Calculated properties

(100) B19 PtTi surface, 11.6 Å thick; WC (remark: doubtful: it includes the strain energy of another functional's geometry); surface energy: 2.08 J/m2
(100) tetragonal InSc3N4 surface (space group I4/mmm), 4.5 Å thick; DFT (r2SCAN); surface energy: 1.17 J/m2
(110) tetragonal SnHfO4 surface (space group I41md), 7.2 Å thick; DFT (r2SCAN); surface energy: 1.53 J/m2
(100) alpha-cristobalite silica surface (space group P41212), 7.4 Å thick; BKS (force field); surface energy: 1.82 J/m2 [lab value: SiO2 (phase not stated): mean surface energy = 0.3 J/m²]
(100) MnP-type ruthenium monophosphide surface, 11.0 Å thick; DFT (r2SCAN) (remark: doubtful: it includes the strain energy of another functional's geometry); surface energy: 2.31 J/m2
orthorhombic zirconia (ZrO2) (space group Pca21), (100) face, 7.9 Å thick; MACE-MPA-0 (machine-learned potential); surface energy: 0.92 J/m2 [lab value: ZrO2 (amorphous): mean surface energy = 0.5 J/m² (surface in air, drop solution calorimetry)]
(11-20) trigonal ZnMgSe2 surface (space group P3m1), 8.3 Å thick; DFT (r2SCAN); surface energy: 0.42 J/m2
(11-20) rhombohedral ZnMnTe2 surface (space group R3m), 6.5 Å thick; PET-OMat-S (machine-learned potential) (remark: not the ground state); surface energy: 0.29 J/m2